Calculated properties

crystal; space group; functional; shear modulus G [GPa]; Young modulus [GPa]; Poisson ratio (ν); mass density [g/cm^3]; bulk modulus B [GPa]; A_U; measured
Zr3N2; R-3c, no. 167; r2SCAN; 122; 306; 0.25; 6.93; 206; 0.01; -
cubic rhenium trioxide; -; r2SCAN; 139; 355; 0.28; 7.40; 267; 2.9; shear modulus 110.4 GPa (cubic, 300 K, Hill average from single-crystal elastic constants, ultrasonic pulse), Poisson's ratio 0.235 (cubic, 293 K, Hill average from single-crystal elastic constants, resonance), density 7.43 g/cm³, bulk modulus 195.3 GPa (cubic, 293 K, adiabatic, Hill average from single-crystal elastic constants, resonance)
La2Mg4NiCu; Amm2, no. 38; r2SCAN; 26.8; 68.2; 0.28; 4.52; 50.5; 1.1; -
Y8PSe3S4; R-3m, no. 166; r2SCAN; 48.6; 124; 0.27; 5.13; 89.6; 1.7; -
Ca4LaY3Se8; R-3m, no. 166; r²SCAN+rVV10; 41.6; 104; 0.24; 4.96; 67.3; 1.2; -
Ag5Rh2F12; C2/m, no. 12; r2SCAN; 12.1; 33.9; 0.40; 5.85; 53.7; 4.3; -
Zr3Ni; Cmcm; r2SCAN; 35.6; 96.2; 0.35; 6.93; 106; 0.21; -
EuMn2Sb2; P-3m1, no. 164; r²SCAN+rVV10; 28.1; 70.4; 0.25; 6.29; 47.0; 0.57; -
BiSb3Te3; R-3m, no. 166; r²SCAN+rVV10; 21.6; 53.5; 0.24; 6.90; 30.9; 2.1; -
Y3CrB7; Cmcm, no. 63; r2SCAN; 151; 348; 0.15; 5.12; 165; 0.06; -
Ag2Zn3; I4/mmm, no. 139; r2SCAN; 24.1; 67.1; 0.39; 8.97; 103; 24; -
ZrZn2In; P4/mmm, no. 123; r2SCAN; 65.1; 161; 0.24; 7.72; 101; 0.13; -
Y2ScHf3N6; C2/m; r2SCAN; 169; 406; 0.20; 9.37; 228; 0.04; -
TaMoGa; I4mm; r2SCAN; 105; 268; 0.28; 11.9; 203; 0.14; -
HfSb; Cmcm, no. 63; r2SCAN; 63.5; 159; 0.25; 10.9; 103; 0.78; -
orthorhombic GeS2; Fdd2; r²SCAN+rVV10; 14.5; 35.9; 0.24; 2.99; 20.1; 2.0; "density 3.01 g/cm³ (orthorhombic); GeS2 (amorphous): shear modulus 8.9 GPa, Young's modulus 20 GPa, bulk modulus 13.5 GPa"